Simulation summary

Within DFT-HSE06, the (101) surface of PdNi₂Al₃ (P4/mmm, tetragonal) (5.5 Å thick) is found to have a density of states N(E) averaged over approximately E_F ± 0.2 eV of 0.434 states/eV per atom. The (112̄0) surface of Pt₂Al₃ (P3̄m1, trigonal) (6.3 Å thick) was studied in DFT-HSE06 (remark: doubtful), where its density of states N(E) averaged over approximately E_F ± 0.2 eV equals 0.211 states/eV per atom.